Task: estimate the PBEsol result for bixbyite indium oxide.
Answer: distance from O to In (the nearest In) 2.14 Å, stretching force constant between O and In (the nearest In) 5.8 eV/Å², distance from O to In (the 2nd nearest In) 2.19 Å, stretching force constant between O and In (the 2nd nearest In) 4.2 eV/Å², distance from O to In (the 3rd nearest In) 2.21 Å and stretching force constant between O and In (the 3rd nearest In) 3.5 eV/Å²

Task: estimate the RPBE//rev-vdW-DF2 result for the reaction (Cp)* → CHCHCHCHCH* on Si-terminated PtSi(011) (axes b < a < c).
Answer: activation barrier from the adsorbed reactant 1.69 eV

Task: estimate the harmonic transition-state theory on rev-vdW-DF2 result for the reaction CH3CH2CH2C* → CH3CH2CHC* + H* on Al/Ni-terminated NiAl(110) (remark: this method missed its lab check on barriers).
Answer: log10 of the forward rate constant in s⁻¹ (200 °C) 6.6, log10 of the forward rate constant in s⁻¹ (300 °C) 7.8, log10 of the forward rate constant in s⁻¹ (400 °C) 8.6 and log10 of the backward rate constant in s⁻¹ (300 °C, per site at unit coverages) 7.6

Q: What does HSE06 (relaxed in HSE06) give for H_i in a-In-Ga-Zn-O (In:Ga:Zn = 3:1:1) (averaged across sites) (remark: a learned potential made the glass; not checked against measurements; the RPA puts such levels lower in energy)?
A: The transition level below conduction band (+1/-1, counting only the hydride at -1) is -1.11 eV.